DFT-HSE06 gives hexagonal MoZnN₂ (P6₃mc) a theoretical smallest valence-to-conduction band separation at the same k-point of 2.05 eV and a theoretical band gap including spin-orbit coupling of 0.54 eV.
DFT-HSE06 predicts that hexagonal AgRbSeO₄ (P6₃) has a theoretical smallest valence-to-conduction band separation at the same k-point of 4.14 eV and a theoretical band gap including spin-orbit coupling of 3.78 eV.
DFT-HSE06 predicts that trigonal SnGaRbF₆ (P3) has a theoretical smallest valence-to-conduction band separation at the same k-point of 6.02 eV, a theoretical band gap including spin-orbit coupling of 5.79 eV and a theoretical E_g^dir (with SOC) of 5.97 eV.
r²SCAN+U gives monoclinic Ga₂NiTeO₆ (C2/c) a theoretical smallest valence-to-conduction band separation at the same k-point of 3.14 eV and a theoretical band gap including spin-orbit coupling of 3.01 eV.
DFT-HSE06 gives Hg3CdCl8 (R-3m) a theoretical smallest valence-to-conduction band separation at the same k-point of 3.41 eV, a theoretical band gap including spin-orbit coupling of 3.38 eV and a theoretical E_g^dir (with SOC) of 3.38 eV.
DFT-HSE06 predicts that tetragonal CuBaBr₄ (I-4m2) has a theoretical smallest valence-to-conduction band separation at the same k-point of 2.22 eV.
DFT-HSE06 gives monoclinic CeBaBS₄ (P2₁/m) a theoretical smallest valence-to-conduction band separation at the same k-point of 3.27 eV.
DFT-HSE06 predicts that rhombohedral Mn₃VSb₂P₆O₂₄ (R3) has a theoretical smallest valence-to-conduction band separation at the same k-point of 1.77 eV and a theoretical band gap including spin-orbit coupling of 1.72 eV.
DFT-HSE06 predicts that Ti2TeSe6 (C2/m) has a theoretical smallest valence-to-conduction band separation at the same k-point of 0.65 eV, a theoretical band gap including spin-orbit coupling of 0.37 eV and a theoretical E_g^dir (with SOC) of 0.61 eV.
DFT-HSE06 predicts that trigonal CaRbSbCl₆ (P312) has a theoretical smallest valence-to-conduction band separation at the same k-point of 4.36 eV, a theoretical band gap including spin-orbit coupling of 4.05 eV and a theoretical E_g^dir (with SOC) of 4.05 eV.
DFT-HSE06 gives orthorhombic BeCd₂O₃ (Cmc2₁) a theoretical smallest valence-to-conduction band separation at the same k-point of 2.40 eV and a theoretical band gap including spin-orbit coupling of 2.15 eV.
DFT-HSE06 gives AgAlTeSe (Cc) a theoretical smallest valence-to-conduction band separation at the same k-point of 2.14 eV, a theoretical band gap including spin-orbit coupling of 2.04 eV and a theoretical E_g^dir (with SOC) of 2.04 eV.